DFT results

FeSi-type RuSi [No. 198], interstitial zinc (Zn_i) by r2SCAN with HSE06 band edges (remark: an unsure finite-size correction; a lower state may be missing; such peaks were too low in GaN; this method missed its lab check on levels) → emission peak energy for radiative hole capture in charge state +1 0.36 eV
dissociative electron attachment to gas-phase TaBr2 yielding TaBr⁻ + Br by PBE0-D3(BJ)//ωB97X-D3(BJ) (remark: not checked against measurements; includes a large, rough spin-orbit shift; a ground state's spin is unsure) → minimum energy thermochemically required for the reaction at 0 K 3.29 eV
Ag [No. 225], decohesion at a (111) layer of germanium atoms substituting for silver, 1 Ge per 4 primitive in-plane unit cells (planar density 3.42 × 10¹⁴ cm⁻²), electrically neutral cell, cleaved between layers initially 2.37 Å apart, Ge on the relaxed fracture surface by r2SCAN meta-GGA → WF (of the face with Ge) 4.46 eV
the Σ9 (114)[1-10] symmetric tilt grain boundary in CsCl-type IrAl by DFT (PBEsol) (remark: not checked against measurements) → separation energy 4.24 J/m2
clean Ru(0001), NH3 adsorbed on a full inhibitor layer of (dimethylamino)trimethylsilane (bound by SiMe3(NMe2) → SiC5H14N* + ½ H2; 1.9 per nm²), supercell area of 1.57 nm² by r2SCAN+rVV10 → shortest nitrogen–ruthenium distance, from the molecule to the surface 2.18 Å, adsorbate net charge from Bader analysis 0.10 e
gaseous InMe2(SiCl3), name: dimethyl(trichlorosilyl)indium by ωB97X-D3(BJ) → ZPVE 2.099 eV
4H-SiC [P63mc], Mo on C's site, 4H polytype, hexagonal (h) C site, neutral, Mo relaxed off the site, like an interstitial beside a vacancy, averaged over directions by r2SCAN + T-matrix and Boltzmann transport (remark: this method missed its lab check) → κ_ph (T = 300 K, n_def = 1 × 10¹⁷ cm⁻³) 425 W/m-K, κ_ph (T = 300 K, n_def = 1 × 10¹⁸ cm⁻³) 398 W/m-K, lattice heat conductivity for 1 × 10¹⁹ defects per cubic centimeter at 300 K 288 W/m-K, lattice heat conductivity for 1 × 10²⁰ defects per cubic centimetre at 300 K 137 W/m-K
CHCC/Mo(110) by RPBE//rev-vdW-DF2 (remark: the same calculation in rev-vdW-DF2 missed its lab check) → formation energy relative to CH4(g) and H2(g) 3.63 eV